vacuum-separated ZrO2 (111) slab containing 6 cation layers and constructed from the monoclinic structure (space group P21/c), bare film, 1 Zr replaced by La with 1 H at interstitial sites per 49 Å², dopants in the first cation layer / r²SCAN+rVV10 (remark: not checked against measurements) / solution energy (taking up hexagonal La2O3 and H2O and giving off monoclinic ZrO2) -1.853 eV per La / change on doping in the vacuum-level step (face near the dopants minus far face) -0.97 eV
t-Hf0.5Zr0.5O2 (101) slab in vacuum (P42/nmc, 6 cation layers), indexed on a 3.6 × 3.6 × 5.2 Å cell, Hf and Zr in alternate planes, with 2 H2O taken up on each face, doped with 1 La for Hf and 1 interstitial H per 45 Å² cell, dopants in the middle layers / r²SCAN+rVV10 (remark: not checked against measurements) / solution energy (taking up hexagonal La2O3 and H2O and giving off monoclinic HfO2) 0.057 eV per La